Computed values

wurtzite gallium nitride, Cl in an interstitial position, charge +1, no free-carrier scattering, 1e20 defects/cm³, averaged over directions
functional: r²SCAN + T-matrix and Boltzmann transport
remark: this method missed its lab check on dopants that give free carriers; the defect's scattering is probably a little low
reduction of the lattice thermal conductivity at 300 K: 71 %
added thermal resistivity at 300 K: 10 m K/kW

free-standing (100) slab of polar orthorhombic (Pca21) HfO2 with 6 cation layers, polar axis c, 1×2 cell, bare, doped with 1 Be for Hf and 1 O vacancy per 51 Å² cell, dopants in the outermost cation layer
functional: r²SCAN on r²SCAN+rVV10 geometries
remark: not checked against measurements; the doped film is only metastable
solution energy (taking up wurtzite BeO and giving off monoclinic HfO2): 0.268 eV per Be
change on doping in the vacuum-level step (face near the dopants minus far face): 0.05 eV

monoclinic cobalt monogermanide [C2/m, monoclinic]
functional: TASK
remark: not checked against measurements
ballistic conductance per area (across the (111) plane): 0.800 ×10¹⁵ S/m²
ballistic conductance per area (mean over all planes): 0.627 ×10¹⁵ S/m²

orthorhombic (Pca2_1) Hf0.5Zr0.5O2(001) ferroelectric capacitor with Mo(110) electrodes at zero bias, 8 cation planes thick, ordered alloy, bcc Mo strained to fit the film, abrupt single-domain model, polarization counted from cubic fluorite, with W in place of the metal of the electrode's first plane at its top interface, polarized away from the top interface, at the interface that the polarization points away from
functional: r²SCAN+rVV10
remark: not checked against measurements
distance from the film's outermost cations to the electrode's first plane: 2.79 Å
buckling of the electrode's first plane: 0.26 Å
Bader charge of the nearer half of the electrode: 3.24 e/nm²
mean Bader charge of the film's outermost O: -1.26 e
greatest height of the film's O beyond its outermost cations: 1.48 Å